DFT results

## amorphous InGaZnO4 of low density (5.24 g/cm³), In atom (bonded to 6 O at 2.06 to 2.34 Å), defect-free, quenched sample 8
r2SCAN results
remark: such values missed their lab check, which had only other elements; a learned potential made the glass
¹¹⁵In quadrupole coupling C_Q (eQV_zz/h): -213 MHz
asymmetry parameter of the nuclear quadrupole interaction: 0.76

## amorphous InGaZnO_x (In/Ga/Zn molar ratio 5/1/6), In atom (bonded to 4 O and 1 H; to 5 O without the defect; 1.87 Å from the defect) at an O vacancy holding one H (charge +1; as H on metal; the missing O was bonded to 1 In, 1 Ga and 2 Zn; nearest metals Ga at 1.8 Å, Zn at 2.0 Å, In at 2.1 Å, Zn at 2.7 Å and Zn at 3.0 Å)
r2SCAN results
remark: such values missed their lab check, which had only other elements; a learned potential made the glass
¹¹⁵In quadrupole coupling C_Q (eQV_zz/h): -172 MHz
asymmetry parameter of the nuclear quadrupole interaction: 0.86

## amorphous In-Ga oxide (In:Ga = 1:5), In atom (bonded to 5 O at 2.08 to 2.26 Å), defect-free, quenched sample 2
LAK on r²SCAN geometries results
remark: such values missed their lab check, which had only other elements; a learned potential made the glass
¹¹⁵In quadrupole coupling C_Q (eQV_zz/h): 235 MHz

## amorphous InGaZnO_x (In/Ga/Zn molar ratio 4/2/3), In atom (bonded to 5 O; to 6 O without the defect; 2.47 Å from the defect) at an O vacancy (charge 0; the missing O was bonded to 3 In; nearest metals In at 1.5 Å, In at 2.1 Å, In at 2.5 Å, Zn at 2.8 Å and Zn at 3.3 Å)
HSE06 on r²SCAN geometries results
remark: such values missed their lab check, which had only other elements; a learned potential made the glass
¹¹⁵In quadrupole coupling C_Q (eQV_zz/h): 291 MHz